First-principles data

Crystal; System; Functional; Density of states within about 0.2 eV of the Fermi level [states/eV per atom]; Mean Fermi velocity [10⁵ m/s]
D022 tantalum trialuminide; [110] axis strained uniaxially by +1%; rev-vdW-DF2; 0.154; 3.422